r2SCAN gives SrSiF6 (strontium silicofluoride) (R-3, rhombohedral) a net magnetic moment of 0.0 μB/atom.
r2SCAN predicts that TiRu3B2 (C2/m) has a formation energy of -0.5 eV/atom.
r2SCAN gives AgLi2SiO4 (C2/c, monoclinic) a largest atomic moment of 0.39 μB, a magnetisation of 0.00 T and a lead of parallel spins over the best other order of -60 meV per magnetic atom.
r2SCAN+rVV10 predicts that the (11-1) surface of Mn3Te2Cl4 (P21/c) (remark: may be polar) has a surface energy of 0.3 J/m2.
r2SCAN+rVV10 predicts that MnNiS2 (P63/mmc, hexagonal) has a formation energy of -0.8 eV/atom.
r2SCAN predicts that defect chalcopyrite Al2HgSe4 has a formation energy of -0.8 eV/atom.
r2SCAN+rVV10 predicts that Bi4Se5 (P-3m1, trigonal) has a density of 7.90 g/cm³, an energy above competing phases of 107 meV/atom, a cohesive energy of 2.93 eV/atom and a states at Fermi level of 0.37 per eV per atom.
r2SCAN+rVV10 gives Cu2NiWS5 (P3) a volume of 17 Å³/atom.
RPBE predicts that AlCo9 (P4/m, tetragonal) (compare: mixture) has a volume in RPBE of 11.56 Å³ per atom, a formation energy in RPBE of -0.028 eV per atom and a largest moment on an atom in RPBE of 1.88 μB.
r2SCAN gives CuNiW2 (P1, triclinic) a net magnetic moment of 0.0 μB/atom.
r2SCAN+rVV10 predicts that NbBi3O3 (P-1, triclinic) (NSP calculation) has a density of 8.28 g/cm³, a cohesive energy of 4.79 eV/atom and a states at Fermi level of 0.081 per eV per atom.
r2SCAN+rVV10 gives RuIrO5 (Cc) a net magnetic moment of 0.0 μB/atom.
r2SCAN+rVV10 predicts that InCo2AgTe6 (Cm, monoclinic) has a volume of 26 Å³/atom.
r2SCAN gives Ti4CoC2 (Cmcm) a density of 5.30 g/cm³, an energy above competing phases of 94 meV/atom, a cohesive energy of 6.19 eV/atom and a states at Fermi level of 0.39 per eV per atom.
r2SCAN predicts that Cu2Ba3O5 (Cmcm, orthorhombic) has a volume of 17 Å³/atom.
r2SCAN gives RuMnAs (P4/nmm, tetragonal) a largest atomic moment of 3.95 μB, a magnetisation of 0.00 T, a size of the spin polarisation at Fermi level of 0.00 % and a lead of parallel spins over the best other order of -46.5 meV per magnetic atom. Experimentally, RuMnAs (Fe2P type, P-62m) has a saturation moment per atom of 1.3 μB.